Computed values

With r2SCAN+rVV10, we obtain for initially unpassivated, dimerized silicon (100) in the buckled p(2×2) structure, after adsorbing 10.2 sulfur atoms per nm² (1.18 nm² surface cell) (remark: a rebuilt layer, which a real surface needn't reach; from a provisional projection) an average S–Si ICOHP of added S bonded to 2 Si of -6.48 eV and a mean sulfur–silicon bond order (ICOBI) for added sulfur bound to 2 Si of 0.92.